{"compound": "diamond-cubic germanium", "space_group": "Fd3̄m", "system": "In_{Ge}-Vac_{Ge} complex, at the measured lattice, charge 0, spin 1/2, about C2h symmetry, nucleus: Ge with 4 Ge at 2.45 to 2.46 Å, 6.34 Å from the atom with the most spin, mean of 2 alike", "method": "DD-PBE0 on HSE06 geometries", "remark": "probably depends on the cell's size; sensitive to the k-mesh; the isotropic part lacks core polarization", "⁷³Ge isotropic HF parameter a [MHz]": -6.05, "⁷³Ge axial hyperfine parameter b (defined by A∥ = a + 2b) [MHz]": -0.13}
{"compound": "rutile germanium(IV) oxide", "system": "As_{Ge}-Vac_{Ge} complex, charge -2, spin 1/2, about C1 symmetry, nucleus: Ge with 6 O at 1.87 to 1.92 Å, 1.92 Å from the atom with the most spin", "method": "hybrid DFT (HSE06)", "remark": "the isotropic part lacks core polarization", "⁷³Ge isotropic HF parameter a [MHz]": 11.1, "⁷³Ge axial hyperfine parameter b (defined by A∥ = a + 2b) [MHz]": 0.28}